DFT results

compound; system; method; remark; bond strength (BDE, 0 K) [eV]
gas-phase dissociation Te(OH)(OiPr) → Te(OH) + OiPr; -; PBE0-D3(BJ)//ωB97X-D3(BJ); not checked against measurements; 2.32
reaction WO2Cl2(g) → WO2Cl(g) + Cl(g); -; r2SCAN-D4//ωB97X-D3(BJ); not checked against measurements; 4.73
the gas-phase dissociation MoCl → Mo + Cl; -; CCSD(T)//ωB97X-D3(BJ); not checked against measurements; 3.72
gas-phase dissociation Sn(allyl)Me3 → Sn(allyl)Me2 + CH3; -; B2GP-PLYP-D3(BJ)//ωB97X-D3(BJ); not checked against measurements; 2.88
reaction ZrF4(AsH3)(g) → ZrF3(AsH3)(g) + F(g); -; PBE0-D3(BJ)//ωB97X-D3(BJ); not checked against measurements; 6.55
reaction IrCl3(NH2)(g) → IrCl2(NH2)(g) + Cl(g); -; ωB97M-V//ωB97X-D3(BJ); not checked against measurements; 2.34
the gas-phase dissociation Si(CH2tBu)Cl3 → SiCl3 + CH2tBu; -; PBE0-D3(BJ)//ωB97X-D3(BJ); not checked against measurements; 3.70
the gas-phase dissociation CH3OO → O2 + CH3; parent molecule: methylperoxyl radical; CCSD(T)//ωB97X-D3(BJ); not checked against measurements; 1.29
gas-phase dissociation SiF2(OEt) → SiF2 + OEt; -; r2SCAN-D4//ωB97X-D3(BJ); "not checked against measurements; a structure keeps a stray imaginary mode"; 2.96
reaction BiOF(g) → BiF(g) + O(g); -; ωB97M-V//ωB97X-D3(BJ); not checked against measurements; 3.46
gas-phase dissociation ZnCpMe → ZnCp + CH3; -; PBE0-D3(BJ)//ωB97X-D3(BJ); not checked against measurements; 2.97
gas-phase dissociation GaMe2(nPr) → GaMe(nPr) + CH3; -; r2SCAN-D4//ωB97X-D3(BJ); not checked against measurements; 2.98
gas-phase dissociation NiCp(allyl) → NiCp + allyl; -; r2SCAN-D4//ωB97X-D3(BJ); not checked against measurements; 3.50
dissociation of gaseous Ta(OH) into Ta and OH; -; r2SCAN-D4//ωB97X-D3(BJ); "not checked against measurements; includes a large, rough spin-orbit shift; an atom's spin-orbit lowering may be too small"; 4.76
the gas-phase dissociation LaHEt2 → LaHEt + C2H5; -; PBE0-D3(BJ)//ωB97X-D3(BJ); not checked against measurements; 2.59
the gas-phase dissociation NbOBr2 → NbOBr + Br; -; ωB97M-V//ωB97X-D3(BJ); not checked against measurements; 4.05
gas-phase MoCl2(CO)2 fragmentation yielding MoCl2(CO) and CO; -; B2GP-PLYP-D3(BJ)//ωB97X-D3(BJ); "not checked against measurements; a ground state's spin is unsure"; 1.96
gas-phase W(OH)3 fragmentation yielding W(OH)2 and OH; -; r2SCAN-D4//ωB97X-D3(BJ); "not checked against measurements; a ground state's spin is unsure"; 4.63
gas-phase dissociation WF5(NHtBu) → WF5 + NHtBu; -; PBE0-D3(BJ)//ωB97X-D3(BJ); not checked against measurements; 3.23
the gas-phase dissociation SiH2(CO) → SiH2 + CO; -; r2SCAN-D4//ωB97X-D3(BJ); not checked against measurements; 1.50
reaction B2Br4(g) → BBr2BBr(g) + Br(g); parent molecule: diboron tetrabromide; ωB97M-V//ωB97X-D3(BJ); not checked against measurements; 3.82
gas-phase dissociation MeNHNH2 → N2H3 + CH3; parent molecule: methylhydrazine; PBE0-D3(BJ)//ωB97X-D3(BJ); not checked against measurements; 2.64
homolytic cleavage of the La–Cl bond in gaseous LaCl; -; B2GP-PLYP-D3(BJ)//ωB97X-D3(BJ); "not checked against measurements; includes a large, rough spin-orbit shift; a ground state's spin is unsure; spin-contaminated; an atom's spin-orbit lowering may be too small"; 5.17
the gas-phase dissociation GeMe2F2 → GeMeF2 + CH3; -; PBE0-D3(BJ)//ωB97X-D3(BJ); not checked against measurements; 3.41